Simulation summary

According to r²SCAN, TlSe-type thallium indium sulfide has a formation energy from the elements of -0.68 eV/atom.